DFT results

Crystal & System & Theory & Average Cd–N bond distance to the ligand ring [Å] & Mean Cd–O(aqua) distance [Å] & Number of solute–outer water hydrogen bonds with the solute as donor & Number of solute–outer water hydrogen bonds with the solute as acceptor \\
\hline
aqueous [Cd(CH2N5)(H2O)5]⁺ & octahedral, singlet, ligand bound by 1 ring N; ligand, in any protonation state: 5-aminotetrazolate & B3LYP-D4/C-PCM with 12 explicit outer waters & 2.277 & 2.378 & 10 & 5 \\